Computed values

DFT (LDA) run on NbWS3Se (P3m1), +2% biaxial strain in the (0001) plane, other dimensions held finished: mean density of states in a window of roughly ±0.2 eV centred on EF = 0.471 states/eV per atom
DFT-PBEsol run on PtVGeSi (Pm), +3% biaxial strain in the (001) plane, other dimensions held finished: mean density of states in a window of roughly ±0.2 eV centred on EF = 0.672 states/eV per atom, total energy per atom referenced to zero strain = 28.02 meV per atom, avg. in-plane stress (+ = tension) = 9.479 GPa
revPBE+D3(BJ) run on InGa2N2As (P3m1) finished: mean density of states in a window of roughly ±0.2 eV centred on EF = 0.110 states/eV per atom
optB88-vdW run on S4VW (P-6m2, no. 187), at p = 1 GPa finished: mean density of states in a window of roughly ±0.2 eV centred on EF = 0.312 states/eV per atom, spin polarisation in the vicinity of the Fermi level = -39.64 %, maximum local spin moment = 0.709 μB
optB88-vdW run on CRu3Zr (Pm-3m, no. 221) finished: mean density of states in a window of roughly ±0.2 eV centred on EF = 0.327 states/eV per atom
SCAN run on ordered BaSnSe1.5Te1.5 (Cm, no. 8) finished: mean density of states in a window of roughly ±0.2 eV centred on EF = 0.163 states/eV per atom
DFT (LDA) run on ReAsF (P-6m2), at 1 GPa finished: mean density of states in a window of roughly ±0.2 eV centred on EF = 0.669 states/eV per atom
DFT (LDA) run on BiMnSn (Fmmm, no. 69), (010)-plane biaxial strain: -2.25%, cell clamped out of plane finished: mean density of states in a window of roughly ±0.2 eV centred on EF = 0.592 states/eV per atom, spin polarisation in the vicinity of the Fermi level = -4.92 %, maximum local spin moment = 3.127 μB, total energy per atom referenced to zero strain = 10.96 meV per atom, avg. in-plane stress (+ = tension) = -3.848 GPa
PBE+D3(BJ) run on F2Na5P (P4/mmm, no. 123), at p = 3 GPa (remark: doubtful) finished: mean density of states in a window of roughly ±0.2 eV centred on EF = 0.088 states/eV per atom
AM05 run on CuAlSn2O6 (R3) (remark: doubtful) finished: mean density of states in a window of roughly ±0.2 eV centred on EF = 0.151 states/eV per atom
rev-vdW-DF2 run on HfMoSe3Te (P3m1, no. 156), [11-20]–[0001] shear strain: +1.12% finished: mean density of states in a window of roughly ±0.2 eV centred on EF = 0.376 states/eV per atom, total energy per atom referenced to zero strain = 0.080 meV per atom, tangential stress = 0.108 GPa
DFT (LDA) run on PbSnO2Se (P4/mmm) (remark: doubtful) finished: mean density of states in a window of roughly ±0.2 eV centred on EF = 0.086 states/eV per atom
DFT-PBE run on Al3Ni2 (R-3m, no. 166), [0001] axis strained uniaxially by +2% finished: mean density of states in a window of roughly ±0.2 eV centred on EF = 0.653 states/eV per atom, total energy per atom referenced to zero strain = 2.553 meV per atom, stress along the uniaxial loading direction (positive for tension) = 2.434 GPa
TPSS run on CCo2Mn6N (P4/mmm, no. 123) finished: mean density of states in a window of roughly ±0.2 eV centred on EF = 0.700 states/eV per atom, spin polarisation in the vicinity of the Fermi level = -34.80 %, maximum local spin moment = 2.633 μB
DFT-PBEsol run on ordered ZrTa0.5Nb0.5N2 (Pmm2, no. 25), ε_biax = -1% in the (001) plane finished: mean density of states in a window of roughly ±0.2 eV centred on EF = 0.317 states/eV per atom, total energy per atom referenced to zero strain = 4.633 meV per atom, avg. in-plane stress (+ = tension) = -6.561 GPa
vdW-DF run on RuWO5 (Amm2) finished: mean density of states in a window of roughly ±0.2 eV centred on EF = 0.274 states/eV per atom